| Formula | Symmetry | Case | Theory | Remark | Result | experimental value |
|---|---|---|---|---|---|---|
| VMn2Hf | No. 225 | - | PBEsol | - | calculated band gap 0.0 eV | - |
| beta-Ti | - | at 20 GPa | PBE | - | calculated band gap 0.0 eV | Ti (β (bcc), Im-3m) at ambient pressure: band gap = 0 eV (metallic, no gap) |
| EuAu2Sn | Fm-3m | -1.2% biaxial strain in the (110) plane | PBEsol | doubtful | density of states within about 0.2 eV of the Fermi level 1.034 states/eV per atom; spin polarisation near the Fermi level 66.28 % | - |
| Zn5Ga | No. 187 | uniaxial strain ∥ [1-100]: -4.5% | PBEsol | doubtful: the k-mesh, or the interpolation on it, may be too coarse | density of states within about 0.2 eV of the Fermi level 0.248 states/eV per atom | - |